borophosphosilicate glass (BPSG) with 3 B and 2 P atoms per 14 Si atoms (Si28B6P4O75 cell), reaction P-O + H2O → P-OH + H-O of one molecule with one P-O bond, at one 1.58 Å bond picked for a low product, with the attacked P bonded to 4 O, and the leaving O to 1 P and 1 Si at an angle of 122° to the bond, in the product; r2SCAN+rVV10 (remark: the glass is a bond-switching model; other bonds change too); distance from the attacked P to the leaving O 2.76 Å; distance from the attacked P to the molecule's O 1.55 Å; distance from the molecule's O to the transferred H 3.35 Å; distance from the leaving O to the transferred H 0.97 Å
P2O5-SiO2 glass with an atomic ratio Si:P of 8:1 (model composition Si32P4O74), reaction P-O + HCl → P-Cl + H-O of one molecule with one P-O bond, at one 1.58 Å bond picked for a low product, with the attacked P bonded to 4 O, and the leaving O to 1 P and 1 Si at an angle of 143° to the bond, in the product; r2SCAN+rVV10 (remark: the glass is a bond-switching model); distance from the attacked P to the leaving O 3.55 Å; distance from the attacked P to the molecule's Cl 2.01 Å; distance from the molecule's Cl to the transferred H 4.07 Å; distance from the leaving O to the transferred H 0.98 Å